DFT results

Calculations on orthorhombic AlInN2(010) [wurtzite (10-10)] on top of β-BaO2H2(001), coincidence cell 2 with r2SCAN+rVV10 yield an interfacial work of separation of 1.42 J/m^2, a closest atomic contact across the interface of 1.74 Å and an interfacial dipole of 2.75 eV.